compound  symmetry  method  remark  result
Fm-3m LiCl(100) on I4/mmm Ca4Sb2O(001)  -  r2SCAN+rVV10 with HSE06 band edges  -  valence band step from Ca₄Sb₂O to LiCl -4.41 eV; conduction band step from Ca₄Sb₂O to LiCl 2.12 eV
cubic TbHg(111) on α-GaGeTe(0001)  -  r2SCAN+rVV10 with HSE06 band edges  this method failed a lab check: a barrier's change between two metals on one substrate; 4f levels left out  n-type Schottky barrier height 0.882 eV; p-type Schottky barrier height -0.0780 eV
β-PbF₂(110) deposited on tetragonal Cu₂HgSiTe₄(001)  -  r2SCAN+rVV10  -  ideal work of separation 0.302 J/m2; shortest interfacial contact distance 2.07 Å; interface dipole -0.745 eV
I4/mmm In(101) on P63mc CdSe(0001)A  -  r2SCAN+rVV10 with HSE06 band edges  this method failed a lab check: a barrier's change between two metals on one substrate  n-type Schottky barrier height 0.248 eV; p-type Schottky barrier height 1.21 eV
fluorite CaF₂(110)/orthorhombic AlGaN₂(100) [wurtzite (11-20)] heterojunction  -  r2SCAN+rVV10 with HSE06 band edges  -  valence band step from AlGaN₂ to CaF₂ -4.33 eV; conduction band step from AlGaN₂ to CaF₂ 0.769 eV
orthorhombic W₂C(101) deposited on orthorhombic Mo₂C(101), fit 2  -  r2SCAN+rVV10  -  ideal work of separation 7.09 J/m2; shortest interfacial contact distance 2.09 Å; work function of W₂C minus that of Mo₂C -0.181 eV
Cd/CdS(0001̄)  -  r2SCAN  -  interfacial energy per unit area (γ_int) 0.304 J/m2
Ni2Si on InAs(001)  -  r2SCAN  -  interfacial energy per unit area (γ_int) 1.36 J/m2
P63/mmc MoSe2(0001) on F-43m AlP(110)  -  r2SCAN+rVV10 with HSE06 band edges  -  valence band step from AlP to MoSe₂ 1.03 eV; conduction band step from AlP to MoSe₂ 0.167 eV
cubic BaMoO₃(110) deposited on cubic ZnSe(110)  -  r2SCAN+rVV10  this method failed a lab check: work of separation  ideal work of separation 1.07 J/m2
Cd6OS5  P-4m2  HSE06 with spin-orbit coupling where it matters, over all directions  -  CBM effective mass 0.18 m_0
Im-3m Fe(100) on Pn-3m SiC2N4(100)  -  r2SCAN+rVV10 with HSE06 band edges  this method failed a lab check: a barrier's change between two metals on one substrate  n-type Schottky barrier height 2.89 eV; p-type Schottky barrier height 2.67 eV
tetragonal TiAl(001) deposited on half-Heusler ThNiSn(100)  -  r2SCAN+rVV10  this method failed a lab check: work of separation  ideal work of separation 3.31 J/m2
ZrSSe/WSi₂N₄ van der Waals heterostructure  -  r2SCAN+rVV10 with HSE06 band edges  -  conduction band step from WSi₂N₄ to ZrSSe -2.00 eV
rock-salt TbAs(100) deposited on cubic NaBr(100)  -  r2SCAN+rVV10  this method failed a lab check: work of separation  ideal work of separation 0.828 J/m2
tetragonal TiAl(101) deposited on tetragonal SnO₂(101)  -  r2SCAN+rVV10  this method failed a lab check: work of separation  ideal work of separation 4.81 J/m2